Computed values

CaCdCl4 (C2/m); PBE+D3; shear modulus (VRH average) 10.16 GPa; Young's modulus E in the Hill approximation 26.26 GPa
ZnNiCr4Se8 (F-43m); PET-OMat-S (machine-learned potential); shear modulus (VRH average) 28.30 GPa; Young's modulus E in the Hill approximation 74.86 GPa; highest phonon frequency at q = 0 for the cell used in the calculation 276.5 1/cm; ΔH$_{mix}$ relative to NiCr$_2$Se$_4$ (Fd$\bar{3}$m) and ZnCr$_2$Se$_4$ (Fd$\bar{3}$m) 6.416 meV atom⁻¹; Poisson's ratio (Hill) 0.322; polycrystalline P-wave velocity 4.389 km/s
HfMoFe2Sb2 (R3m); PET-OMat-S (machine-learned potential); shear modulus (VRH average) 70.21 GPa; Young's modulus E in the Hill approximation 180.4 GPa; C11 233.1 GPa; C12 85.40 GPa; C13 99.29 GPa; C33 222.9 GPa
rhombohedral C$_2$VWZr (R3m, rhombohedral); SevenNet-l3i5 (machine-learned potential); shear modulus (VRH average) 94.47 GPa; Young's modulus E in the Hill approximation 247.9 GPa; C11 336.0 GPa; C12 120.3 GPa; C13 184.1 GPa; C33 339.9 GPa
tetragonal CSi$_2$Sn (I$\bar{4}$2d, tetragonal); r2SCAN+D3(BJ); shear modulus (VRH average) 80.28 GPa; Young's modulus E in the Hill approximation 196.5 GPa; C11 209.5 GPa; C12 63.55 GPa; C13 87.22 GPa; C33 172.4 GPa
trigonal CsF$_6$SnTl (P3m1, trigonal); DFT (PBE); shear modulus (VRH average) 5.69 GPa; Young's modulus E in the Hill approximation 13.98 GPa; highest phonon frequency at q = 0 for the cell used in the calculation 522.0 1/cm; Poisson's ratio (Hill) 0.228; polycrystalline P-wave velocity 1.823 km/s; polycrystalline shear wave velocity 1.082 km/s
cubic In$_4$MgO$_8$Zn (F$\bar{4}$3m, cubic); AM05; shear modulus (VRH average) 56.82 GPa; Young's modulus E in the Hill approximation 149.8 GPa; highest phonon frequency at q = 0 for the cell used in the calculation 573.8 1/cm; ΔH$_{mix}$ relative to MgIn$_2$O$_4$ (Fd$\bar{3}$m) and ZnIn$_2$O$_4$ (Fd$\bar{3}$m) -1.400 meV atom⁻¹; Poisson's ratio (Hill) 0.318; polycrystalline P-wave velocity 5.887 km/s
monoclinic Hg$_3$SeTe$_4$Zn$_2$ (Cm, monoclinic); Stillinger-Weber (force field); shear modulus (VRH average) 17.51 GPa; Young's modulus E in the Hill approximation 46.96 GPa; Poisson's ratio (Hill) 0.341; polycrystalline P-wave velocity 3.163 km/s; polycrystalline shear wave velocity 1.552 km/s; Debye temperature (elastic) 166.6 K
trigonal ordered HgS$_{0.5}$Se$_{0.5}$ (P3m1, trigonal); DFT (PBE) (remark: doubtful); shear modulus (VRH average) 13.65 GPa; Young's modulus E in the Hill approximation 37.27 GPa; C11 64.93 GPa; C12 40.59 GPa; C13 31.67 GPa; C33 77.18 GPa
trigonal Co$_6$Ge$_3$Si$_3$Ti (P3m1, trigonal); PET-OMat-S (machine-learned potential); shear modulus (VRH average) 112.5 GPa; Young's modulus E in the Hill approximation 280.6 GPa; highest phonon frequency at q = 0 for the cell used in the calculation 429.6 1/cm; ΔH$_{mix}$ relative to TiCo$_6$Ge$_6$ (P6/mmm) and TiCo$_6$Si$_6$ (P6/mmm) 15.87 meV atom⁻¹; Poisson's ratio (Hill) 0.247; polycrystalline P-wave velocity 6.789 km/s
SnSiO4 (P21); rigid-ion Morse (force field) (remark: doubtful: it relaxed to a cell whose proportions differ from the given one's by over 8%); shear modulus (VRH average) 30.21 GPa; Young's modulus E in the Hill approximation 62.79 GPa; highest phonon frequency at q = 0 for the cell used in the calculation 1018 1/cm; Poisson's ratio (Hill) 0.039; polycrystalline P-wave velocity 3.959 km/s; polycrystalline shear wave velocity 2.741 km/s
hexagonal GaInSSe (P6$_3$mc, hexagonal); MACE-MPA-0+D3(BJ) (machine-learned potential); shear modulus (VRH average) 16.47 GPa; Young's modulus E in the Hill approximation 41.47 GPa; C11 72.93 GPa; C12 28.34 GPa; C13 9.06 GPa; C33 39.09 GPa
orthorhombic Br$_3$Cl$_3$Cs$_2$Te (Fmm2, orthorhombic); PET-OMAD-S (machine-learned potential); shear modulus (VRH average) 5.61 GPa; Young's modulus E in the Hill approximation 14.34 GPa; highest phonon frequency at q = 0 for the cell used in the calculation 255.3 1/cm; ΔH$_{mix}$ relative to Cs$_2$TeCl$_6$ (Fm$\bar{3}$m) and Cs$_2$TeBr$_6$ (Fm$\bar{3}$m) 3.170 meV atom⁻¹; Poisson's ratio (Hill) 0.279; polycrystalline P-wave velocity 2.129 km/s
orthorhombic In$_2$Se$_4$Zn (Aem2, orthorhombic); PET-MAD-S 1.6+D3(BJ) (machine-learned potential); shear modulus (VRH average) 20.25 GPa; Young's modulus E in the Hill approximation 51.27 GPa; highest phonon frequency at q = 0 for the cell used in the calculation 226.8 1/cm
ZnO (F-43m); DFT (PBE); shear modulus (VRH average) 40.72 GPa; Young's modulus E in the Hill approximation 110.6 GPa; C11 157.4 GPa; C12 116.8 GPa; C44 64.68 GPa; Poisson's ratio (Hill) 0.358 [experiment: ZnO (P63mc): shear modulus 45.6 GPa (polycrystal, 298 K); ZnO (wurtzite, P63mc): Young's modulus 124 GPa (Voigt average from measured single-crystal stiffnesses), Poisson's ratio 0.357 (single crystal, 293 K, Hill average from single-crystal constants, ultrasonic pulse)]
InAl2P3 (P3m1); GFN1-xTB (tight binding); shear modulus (VRH average) 30.69 GPa; Young's modulus E in the Hill approximation 80.23 GPa; C11 114.0 GPa; C12 48.87 GPa; C13 42.77 GPa; C33 128.0 GPa